Simulation summary

Task: estimate the DFT (PBEsol) result for rock-salt ScN (001) (9.0 Å slab).
Answer: surface energy γ 1.46 J/m^2

Task: estimate the DFT (PBEsol) result for the (11-20) surface of InAlAs2 (P3m1) (4.1 Å film).
Answer: surface energy γ 0.51 J/m^2

Task: estimate the PET-OMat-S (machine-learned potential) result for Bi on the Ti site (Bi_Ti) in Mg₂TiGeO₆ (#146) (site fraction 1/4).
Answer: substitution energy E_sub 7.31 eV

Q: What does DFT (PBE) give for a neutral missing Sn atom (v_Sn) in SnSi₃Ge₄ (#38) (supercell size: 32 atoms, reference: pure elements)?
A: The formation energy is 1.76 eV.